Simulation summary

At the r2SCAN and r2SCAN+rVV10 level, tetragonal MgGaAlSe4 in #82 shows a maximum polar LO phonon wavenumber of 398 1/cm.

At the r2SCAN level, monoclinic B8O in #8 (temp. 300 K) shows a cutoff frequency for 50% of the phonon heat transport of 153 1/cm and a cutoff frequency for 90% of the phonon heat transport of 288 1/cm.

According to r2SCAN, tetragonal Ti5GeSb2 in #140 has a per cent change in a-axis length for a unit-cell volume change of 1 per cent of 0.29 and a percent change in lattice parameter c per 1% change in volume of 0.41.

At the r2SCAN + SOC level, monoclinic PtSnS4 in #10 (remark: The undoped crystal's own electrons and holes change the coefficient by 10 μV/K or more up to 10¹⁸ per cm³ at 900 K, and the second set's often at heavier doping and lower temperature too. Those values hang on the gap, and on giving electrons and holes the same relaxation time. r2SCAN usually makes a gap too narrow. HSE06 gives these bands a gap of 1.82 eV) shows an intrinsic carrier conc. (T = 600 K) of 9.3e+14 per cm³ and an intrinsic carrier conc. (T = 900 K) of 1.2e+17 per cm³.

At the r2SCAN+U level, rhombohedral NiFe2(PO4)3 in #167 (remark: may be too low, without LO-TO splitting) shows a frequency of the highest phonon mode of 1058 1/cm.

At the HSE06 + SOC level, conduction electrons in monoclinic Ag2CdGeTeSe3 in #8 shows a thermoelectric power at 600 K and a carrier density of 1e+18 cm⁻³ of -295 μV/K, a thermoelectric power at 600 K and a carrier density of 1e+19 cm⁻³ of -129 μV/K and a thermoelectric power at 600 K and a carrier density of 1e+20 cm⁻³ of -53 μV/K.

According to r2SCAN, trigonal SrCa2N2 in #164 (temp. 300 K) has a median mean free path (MFP) of heat-conducting phonons of 3.1 nm, a median speed of heat-carrying phonons of 3.2 km/s and a thermal-conductivity-weighted median phonon lifetime of 1.1 ps.

According to r2SCAN+rVV10, monoclinic SbF5 in #15 has a u_rms(Sb) along a at 298 K of 0.111 Å, a u_rms(Sb) along b at 298 K of 0.122 Å, a Sb c-axis RMS displacement at 298 K of 0.086 Å, a u_rms(F) along a at 298 K of 0.146 Å, a u_rms(F) along b at 298 K of 0.150 Å and a F c-axis RMS displacement at 298 K of 0.140 Å.

According to r2SCAN, SrAgF5 in C2/c has a vibrational free energy at 50 K of 41 meV/atom, a vibrational free energy at 100 K of 37 meV/atom, a vibrational free energy at 200 K of 20 meV/atom, a vibrational free energy at 298 K of -7 meV/atom, a vibrational free energy at 600 K of -131 meV/atom and a vibrational free energy at 1000 K of -353 meV/atom.

At the r2SCAN + SOC level, conduction electrons in monoclinic Ba2SnTe2S2 in #11 (remark: The undoped crystal's own electrons and holes change the coefficient by 10 μV/K or more up to 10¹⁸ per cm³ at 900 K, and the second set's often at heavier doping and lower temperature too. Those values hang on the gap, and on giving electrons and holes the same relaxation time. r2SCAN usually makes a gap too narrow. HSE06 gives these bands a gap of 1.30 eV) shows a thermoelectric power at 600 K and a carrier density of 1e+18 cm⁻³ of -522 μV/K, a thermoelectric power at 600 K and a carrier density of 1e+19 cm⁻³ of -326 μV/K, a thermoelectric power at 600 K and a carrier density of 1e+20 cm⁻³ of -153 μV/K and a thermoelectric power at 600 K and a carrier density of 1e+21 cm⁻³ of -63 μV/K.

According to r2SCAN + SOC, p-type transport in monoclinic BaC2 in #15 has a peak τ-scaled power factor σS²/τ at room temperature of 21 ×10¹⁰ W/(m K² s), a peak τ-scaled power factor σS²/τ at 600 K of 33 ×10¹⁰ W/(m K² s) and a peak τ-scaled power factor σS²/τ at 900 K of 35 ×10¹⁰ W/(m K² s).

At the r2SCAN and HSE06 level, M'-EuTaO4 shows a static dielectric constant ε_0 of 16.1.